DFT results

Crystal & Functional & Remark & Work of separation W_sep [J/m²] \\
\hline
R-3m PdCoO2(0001) on Pca21 HfO2(210) & r2SCAN+rVV10 & this method failed a lab check: work of separation & 2.27 \\
Ta(111) (Im3̄m)/La₂O₂S(0001) (P3̄m1) & r2SCAN+rVV10 & this method failed a lab check: work of separation & 2.11 \\